{"formula": "barium-doped tetragonal HfO2 (space group P42/nmc) with Ba on 6.25% of its cation sites and compensating vacancies on 3.12% of its O sites", "case": "Hf30Ba2O62 SQS supercell, one configuration, matched to the polar phase's (001) plane at 0% biaxial strain, own lowest-energy orientation", "xc": "r²SCAN+rVV10", "remark": "this method missed its lab check; the tetragonal cell is distorted, and is tetragonal only on average", "mean strain-clamped static permittivity, electronic plus ionic": 25.6, "static κ normal to the film at fixed strain, in-plane fourfold axis": 28.9, "smallest eigenvalue of the static ε_r tensor at zero strain change": 21.6, "median principal value of the static relative permittivity tensor, constant strain": 26.2, "highest principal component of the static clamped-strain permittivity": 29.0}
{"formula": "polar o-phase (Pca21) ZrO2 containing uncompensated O vacancies at a site concentration of 1.56%", "case": "(001)-oriented layer strained -2% along both in-plane axes, Zr32O63 cell", "xc": "DFT (PBEsol)", "remark": "not checked against measurements", "mean strain-clamped static permittivity, electronic plus ionic": 24.7, "out-of-plane static relative permittivity of the film, strain-clamped": 26.6, "direction-averaged optical permittivity": 5.78, "static dielectric constant along the long a axis at fixed strain": 21.4, "clamped static relative permittivity along b": 26.1, "static dielectric constant along the polar c axis at fixed strain": 26.6}
{"formula": "Pca2_1 ZrO2:Al with 6.25% Al on the cation sublattice and 1.56% compensating plus 1.56% uncompensated V_O on the O sublattice", "case": "0 GPa, Zr30Al2O62 quasirandom supercell, single configuration", "xc": "DFT (PBEsol)", "remark": "not checked against measurements", "mean strain-clamped static permittivity, electronic plus ionic": 28.4, "direction-averaged optical permittivity": 5.70, "static dielectric constant along the long a axis at fixed strain": 22.9, "clamped static relative permittivity along b": 29.1, "static dielectric constant along the polar c axis at fixed strain": 33.2}
{"formula": "Y,F-codoped polar orthorhombic HfO2 (Pca2₁) with Y on 12.5% of cation sites and F on 6.25% of anion sites", "case": "0 GPa, Hf28Y4O60F4 quasirandom supercell, single configuration", "xc": "hybrid DFT (HSE06)", "mean strain-clamped static permittivity, electronic plus ionic": 20.0, "static dielectric constant along the long a axis at fixed strain": 18.1, "clamped static relative permittivity along b": 20.7, "static dielectric constant along the polar c axis at fixed strain": 21.1}
{"formula": "gadolinium-doped tetragonal Hf0.5Zr0.5O2 (space group P42/nmc) with Gd on 6.25% of its cation sites and compensating vacancies on 1.56% of its O sites", "case": "Hf15Zr15Gd2O63 SQS supercell, one configuration, matched to the polar phase's (001) plane at -2% biaxial strain, own lowest-energy orientation", "xc": "r²SCAN+rVV10", "remark": "this method missed its lab check", "mean strain-clamped static permittivity, electronic plus ionic": 38.7, "mechanically clamped static dielectric constant in the film's thickness direction, with the fourfold axis in that direction": 21.2, "smallest eigenvalue of the static ε_r tensor at zero strain change": 21.2, "median principal value of the static relative permittivity tensor, constant strain": 41.7, "highest principal component of the static clamped-strain permittivity": 53.2}
{"formula": "perovskite-phase CaHfO3", "case": "(001)-oriented film under +2% biaxial strain, space group P21/m, pseudocubic axes with a ≤ b, single domain, 0 K, constant strain", "xc": "DFT (LDA)", "remark": "not checked against measurements", "isotropic average of the static dielectric tensor": 40.4, "out-of-plane static dielectric constant": 22.1, "static dielectric constant ε_0 in the a direction": 33.0, "static dielectric tensor component ε_bb": 66.1, "static k value in the c direction": 22.1}
{"formula": "barium-doped tetragonal Hf0.5Zr0.5O2 (space group P42/nmc) with Ba on 3.12% of its cation sites and compensating vacancies on 1.56% of its O sites", "case": "Zr16Hf15BaO63 SQS supercell, one configuration, matched to the polar phase's (001) plane at +2% biaxial strain, own lowest-energy orientation", "xc": "DFT (r2SCAN)", "remark": "the same calculation in r2SCAN+rVV10 missed its lab check; the tetragonal cell is distorted, and is tetragonal only on average", "mean strain-clamped static permittivity, electronic plus ionic": 35.5, "static κ normal to the film at fixed strain, in-plane fourfold axis": 42.2, "smallest eigenvalue of the static ε_r tensor at zero strain change": 22.5, "median principal value of the static relative permittivity tensor, constant strain": 39.9, "highest principal component of the static clamped-strain permittivity": 44.1}
{"formula": "polar orthorhombic (Pca21) HfO2 with Al on 6.25% of the cation sites and Ta on 6.25% of the cation sites", "case": "(001) film at 0% biaxial strain, one quasi-random Hf28Al2Ta2O64 cell", "xc": "r²SCAN+rVV10", "remark": "not checked against measurements", "mean strain-clamped static permittivity, electronic plus ionic": 21.8, "out-of-plane static relative permittivity of the film, strain-clamped": 23.0, "direction-averaged optical permittivity": 4.72, "static dielectric constant along the long a axis at fixed strain": 18.6, "clamped static relative permittivity along b": 23.7, "static dielectric constant along the polar c axis at fixed strain": 23.0}
{"formula": "La,W-codoped polar orthorhombic HfO2 (Pca2₁) with 12.5% La and 6.25% W on the cation sites", "case": "0 GPa, Hf26La4W2O64 quasirandom supercell, single configuration", "xc": "r²SCAN+rVV10", "mean strain-clamped static permittivity, electronic plus ionic": 25.3, "static dielectric constant along the long a axis at fixed strain": 20.7, "clamped static relative permittivity along b": 29.1, "static dielectric constant along the polar c axis at fixed strain": 26.2}
{"formula": "t-phase HfO2 (P42/nmc) doped with 12.5% Nb (cation-site basis) and 6.25% N (anion-site basis)", "case": "0 GPa, Hf28Nb4O60N4 quasirandom supercell, single configuration", "xc": "DFT (r2SCAN)", "remark": "the same calculation in r2SCAN+rVV10 missed its lab check; the tetragonal cell is distorted, and is tetragonal only on average", "mean strain-clamped static permittivity, electronic plus ionic": 44.2, "smallest eigenvalue of the static ε_r tensor at zero strain change": 18.5, "median principal value of the static relative permittivity tensor, constant strain": 52.6, "highest principal component of the static clamped-strain permittivity": 61.3}
{"formula": "Y,Ta-codoped polar orthorhombic Hf0.5Zr0.5O2 (Pca2₁) with 6.25% Y and 6.25% Ta on the cation sites", "case": "(001) film, in-plane biaxial strain -2%, a single quasi-random Hf14Zr14Y2Ta2O64 configuration", "xc": "DFT (r2SCAN)", "remark": "not checked against measurements", "mean strain-clamped static permittivity, electronic plus ionic": 22.4, "out-of-plane static relative permittivity of the film, strain-clamped": 24.0, "direction-averaged optical permittivity": 4.89, "static dielectric constant along the long a axis at fixed strain": 19.6, "clamped static relative permittivity along b": 23.7, "static dielectric constant along the polar c axis at fixed strain": 24.0}
{"formula": "ZrO2 in the tetragonal P42/nmc phase with 6.25% lanthanum and 6.25% vanadium substitution on the cation sublattice", "case": "0 GPa, Zr28La2V2O64 quasirandom supercell, single configuration", "xc": "r²SCAN+rVV10", "remark": "this method missed its lab check", "mean strain-clamped static permittivity, electronic plus ionic": 37.8, "smallest eigenvalue of the static ε_r tensor at zero strain change": 24.2, "median principal value of the static relative permittivity tensor, constant strain": 44.0, "highest principal component of the static clamped-strain permittivity": 45.1}
{"formula": "perovskite SrHfO3 with 1 Ga_Hf and 1 Nb_Hf substitutions in 8 formula units", "case": "lowest arrangement found, stress-free, space group P-1, pseudocubic axes a ≤ b ≤ c, single domain at 0 K and fixed strain", "xc": "r²SCAN+rVV10 with PBEsol's Born charges and ε∞", "remark": "this method missed its lab check", "isotropic average of the static dielectric tensor": 33.5, "static dielectric constant ε_0 in the a direction": 33.9, "static dielectric tensor component ε_bb": 31.9, "static k value in the c direction": 34.8}
{"formula": "Mn-doped monoclinic Hf0.5Zr0.5O2 (P21/c) with Mn on 6.25% of cation sites and charge-compensating vacancies on 3.12% of O sites", "case": "0 GPa, Hf15Zr15Mn2O62 quasirandom supercell, single configuration", "xc": "DFT (r2SCAN)", "mean strain-clamped static permittivity, electronic plus ionic": 18.5, "smallest eigenvalue of the static ε_r tensor at zero strain change": 15.7, "median principal value of the static relative permittivity tensor, constant strain": 19.3, "highest principal component of the static clamped-strain permittivity": 20.3}
{"formula": "Pca2_1 ZrO2:(Al,Si) with 12.5% Al and 6.25% Si on the cation sublattice and 3.12% charge-compensating V_O on the O sublattice", "case": "0 GPa, Zr26Al4Si2O62 quasirandom supercell, single configuration", "xc": "DFT (r2SCAN)", "remark": "the polar phase is strongly distorted; linear only in small fields", "mean strain-clamped static permittivity, electronic plus ionic": 28.1, "static dielectric constant along the long a axis at fixed strain": 20.5, "clamped static relative permittivity along b": 28.3, "static dielectric constant along the polar c axis at fixed strain": 35.4}
{"formula": "monoclinic (P21/c) HfO2 with Sc on 12.5% of the cation sites and Ta on 12.5% of the cation sites", "case": "stress-free, one quasi-random Hf24Sc4Ta4O64 cell", "xc": "DFT (LDA)", "mean strain-clamped static permittivity, electronic plus ionic": 18.4, "smallest eigenvalue of the static ε_r tensor at zero strain change": 14.9, "median principal value of the static relative permittivity tensor, constant strain": 19.1, "highest principal component of the static clamped-strain permittivity": 21.2}